Simulation summary

TaNiGe (P4/nmm) by r2SCAN → mean interband ε2 from 800 to 2500 nm 32
ZrAu (P4/nmm) by r2SCAN → mean interband ε2 from 800 to 2500 nm 21
Nb5AlP2 (I4/mcm) by r2SCAN → mean interband ε2 from 800 to 2500 nm 38
Zr3Co2Ru (Cmmm) by r2SCAN → mean interband ε2 from 800 to 2500 nm 21
Ca2IrGe2 (C2/m) by r2SCAN → mean interband ε2 from 800 to 2500 nm 17
Y2Cu2Sn3 (Cmcm) by r2SCAN → mean interband ε2 from 800 to 2500 nm 29
PtRhS4 (C2/m) by r²SCAN+rVV10 → mean interband ε2 from 800 to 2500 nm 15
KYB12 (Fm-3m) by r2SCAN → mean interband ε2 from 800 to 2500 nm 0.05
TaMo2Si6 (C222) by r2SCAN → mean interband ε2 from 800 to 2500 nm 12
Zr3Ir2PdZnGa2 (Amm2) by r2SCAN → mean interband ε2 from 800 to 2500 nm 33
Sc3Ni2In (P4/mmm) by r2SCAN → mean interband ε2 from 800 to 2500 nm 15
La3Pd2PtSn3 (P-62m) by r2SCAN → mean interband ε2 from 800 to 2500 nm 23